Within r²SCAN, YPd2Ga2 (I4/mmm) is found to have a wavelength of the reflectance dip of 440 nm and a R at the reflectance dip of 39 %.
Within r²SCAN, ScPdZn (P-62m) is found to have a wavelength of the reflectance dip of 400 nm and a R at the reflectance dip of 42 %.
Within r²SCAN, NiCu5Zn6 (Cmmm) is found to have a wavelength of the reflectance dip of 440 nm and a R at the reflectance dip of 32 %.
TiTaPd (P4/nmm) was studied in r²SCAN, where its wavelength of the reflectance dip equals 740 nm and its R at the reflectance dip equals 54 %.
Zr4Ru7Ge6 (Im-3m) was studied in r²SCAN, where its wavelength of the reflectance dip equals 460 nm and its R at the reflectance dip equals 50 %.
LaY3B24 (P4/mmm) was studied in r²SCAN, where its wavelength of the reflectance dip equals 630 nm and its R at the reflectance dip equals 5 %.
BaMgAg2Zn2 (P-3m1) was studied in r²SCAN, where its wavelength of the reflectance dip equals 460 nm and its R at the reflectance dip equals 50 %.
HfNiRhGa (F-43m) was studied in r²SCAN, where its wavelength of the reflectance dip equals 540 nm and its R at the reflectance dip equals 38 %.
Y5MgZn4 (P4/mmm) was studied in r²SCAN, where its wavelength of the reflectance dip equals 400 nm and its R at the reflectance dip equals 47 %.
Within r²SCAN, Ni2Zn3 (R-3m) is found to have a wavelength of the reflectance dip of 440 nm and a R at the reflectance dip of 40 %.
Ba4TeSeI2 (P2/m) was studied in r²SCAN+rVV10, where its wavelength of the reflectance dip equals 610 nm and its R at the reflectance dip equals 2 %.
Within r²SCAN, Hf4C3N (R-3m) is found to have a wavelength of the reflectance dip of 610 nm and a R at the reflectance dip of 27 %.